Calculated properties

r²SCAN run on Ta3Nb2Ir in Cmmm finished: formation energy = -0.32 eV/atom
r²SCAN run on CaPt2B2C in #139 finished: formation energy = -0.59 eV/atom
r2SCAN+U+rVV10 run on C6H10CoN2O8 in #15 finished: formation energy = -0.78 eV/atom
r2SCAN+rVV10 run on TlPbSeI in #160 finished: formation energy = -0.64 eV/atom